Simulation summary

MS-PBEl gives strontium bismuth oxide (SrBi₂O₆) [No. 162] (pressurized to 7.5 GPa) a harmonic average of the effective mass of holes over crystal directions of 3.682 mₑ.
HLE17 predicts that Ba2In2O5 [Ima2] (+1% biaxial strain in the (001) plane) (remark: doubtful) has a harmonic average of the effective mass of holes over crystal directions of 0.997 mₑ.
LDA gives C₈H₁₈N₂Te₄ [No. 12] a harmonic average of the effective mass of holes over crystal directions of 1.076 mₑ.
TASK predicts that silver vanadium telluride (Ag₃VTe₄) [No. 215] has a harmonic average of the effective mass of holes over crystal directions of 0.519 mₑ.